Simulation summary

compound	space group	system	functional	remark	result
VLiI3	P6_3/mmc	-	HSE	not the ground state	lowest optical phonon at the zone centre (negative if imaginary) -181.1 cm⁻¹
Ni2Sc	Fd-3m	-	HSE12s	-	calculated band gap 0.00 eV
CaSr3K2Rb2Sb4	Fmm2	-	PET-OMat-S (machine-learned potential)	-	shear modulus (Hill average) 6.94 GPa; Young's modulus (Hill average) 18.01 GPa; highest zone-centre vibration of the computed cell 178.2 cm⁻¹; energy of mixing from RbKCa2Sb2 and RbKSr2Sb2 in the P4mm structure 2.172 meV/atom; Poisson's ratio (Hill average) 0.297; longitudinal speed of sound in a polycrystal 2.730 km/s
TiNb3CN2	Immm	-	GGA-PBEsol	-	lowest optical phonon at the zone centre (negative if imaginary) 151.4 cm⁻¹; electron-phonon coupling constant λ 0.623; electrons' mean free path at 300 K 3.427 nm
PdAu2Zn2	R-3m	-1% biaxial strain in the (0001) plane	MACE-MPA-0 (machine-learned potential)	-	energy relative to the unstrained cell 1.948 meV/atom; mean in-plane stress, positive in tension -1.933 GPa
CsRb2BiF6	R3	+0.5% biaxial strain in the (0001) plane	r²SCAN	-	volume 23.4 Å³ per atom
Al3Co4Ti	I4/mmm	-	optB88-vdW+SOC	-	calculated band gap 0.00 eV
BaSb2O6	P4/mmm	-	r²SCAN	-	density 6.293 g/cm³; mean distance to the nearest neighbour 2.058 Å; lattice constant a 3.948 Å; lattice constant c 8.075 Å; mean distance from the Sb site to its 6 nearest neighbours 1.997 Å